1. amorphous InGaZnO4 quenched at 270 K/ps, O atom (bonded to 1 Ga and 2 Zn; 3.57 Å from the defect) at an O vacancy (charge 0; the missing O was bonded to 2 In and 1 Zn; nearest metals Zn at 1.7 Å, In at 1.9 Å, In at 2.4 Å, Zn at 2.9 Å and Zn at 3.1 Å): DFT (r2SCAN) (remark: not checked against measurements; a learned potential made the glass; with the core hole its sign may differ) initial-state O 1s binding-energy shift (relative to its element's mean in the defect-free film) -0.16 eV, initial-state O 1s binding-energy shift (relative to the same atom without the defect) -0.06 eV